Si(100)-(2×1), with one H on each dimer atom, band of the rock of CH3 bonded to Al (the 2nd highest in wavenumber of 3 such; 2 modes per cell) at the reacting site after the step Si-H* + AlMe3 → Si-AlMe2* + CH4, 1.2 nm² cell by DFT (PBEsol) (remark: not checked against measurements; the product may have lower forms; rough, from few k-points) -> sum of the two in-plane components of the infrared intensity per cell 44 km/mol
Q³ α-cristobalite SiO2(101) surface (4.9 SiOH nm⁻²), band of the antisymmetric N-C stretch of CH3 bonded to N (mixed with the rock of CH3 bonded to N; the higher in wavenumber of 2 such; one mode per cell) at the reacting site after the step O-H* + HfCp(NMe2)3 → O-Hf(C5H5)(NMe2)2* + HNMe2, lateral cell size 1.6 nm² by DFT (PBEsol) (remark: not checked against measurements; the product may have lower forms) -> I_IR per cell (E ⊥ surface) 10 km/mol
(0001) surface of β-Si3N4 bearing 6.0 NH2 and 6.0 NH per square nanometer, band of the antisymmetric N-H stretch of weakly hydrogen-bonded NH2 bonded to Si (2 modes per cell) at the reacting site after the step N-MoF5* + N2H4 → N-MoF4(NHNH2)* + HF (earlier: MoF6 binds at N-H and loses F as HF; one surface proton had also moved), lateral cell size 1.5 nm² by DFT (PBEsol) (remark: not checked against measurements; the product may have lower forms) -> I_IR per cell (E ⊥ surface) 13 km/mol
hydroxyl-terminated α-Al2O3(0001) (15.3 μ-OH/nm²), band of the rock of CH3 bonded to Si (mixed with the bend of OH bonded to two Al; the highest in wavenumber of 3 such; 4 modes per cell) at the reacting site after the step O-H* + SiMe3(NMe2) → O-SiMe3* + HNMe2, lateral cell size 1.4 nm² by r2SCAN+rVV10 (remark: not checked against measurements; the product may have lower forms) -> I_IR per cell (E ⊥ surface) 46 km/mol